[WC] InAlPAs in #25: frequency of the lowest Γ-point optical mode (negative values denote imaginary frequencies) = 76.56 cm-1
[MEAM (force field)] CrCo2 in I4/mmm: frequency of the lowest Γ-point optical mode (negative values denote imaginary frequencies) = 102.8 cm-1
[DFT-r2SCAN] BaAl₂HfO₆ in #155: frequency of the lowest Γ-point optical mode (negative values denote imaginary frequencies) = -239.7 cm-1
[PBE+D3(BJ)] HfPtS₄ in #10, -4.5% uniaxial strain along [001], other dimensions held: frequency of the lowest Γ-point optical mode (negative values denote imaginary frequencies) = -83.49 cm-1
[DFT-PBE] SnPb2S3 in Immm, +4.5% biaxial strain in the (001) plane, other dimensions held: frequency of the lowest Γ-point optical mode (negative values denote imaginary frequencies) = -116.4 cm-1
[PET-OMAD-S (machine-learned potential)] LaAgW₂O₈ in #12: frequency of the lowest Γ-point optical mode (negative values denote imaginary frequencies) = 21.85 cm-1
[PET-OMat-S (machine-learned potential)] alpha-NiS in #194, -1.2% biaxial strain in the (11-20) plane: frequency of the lowest Γ-point optical mode (negative values denote imaginary frequencies) = 90.22 cm-1
[SevenNet-l3i5+D3(BJ) (machine-learned potential)] 3R-WS2 in R3m, -1% biaxial strain in the (10-10) plane: frequency of the lowest Γ-point optical mode (negative values denote imaginary frequencies) = 242.4 cm-1
[DFT-PBEsol] HgIn in #166, -1.2% biaxial strain in the (0001) plane: frequency of the lowest Γ-point optical mode (negative values denote imaginary frequencies) = 63.08 cm-1
[DFT-PBE] chalcopyrite AgAlSe2 in I-42d, +3% biaxial strain in the (110) plane: frequency of the lowest Γ-point optical mode (negative values denote imaginary frequencies) = 29.95 cm-1
[DFT-PBE] InCuO in #12: frequency of the lowest Γ-point optical mode (negative values denote imaginary frequencies) = -58.53 cm-1
[GFN1-xTB (tight binding)] IrNi3Si8 in P4/mmm: frequency of the lowest Γ-point optical mode (negative values denote imaginary frequencies) = -114.2 cm-1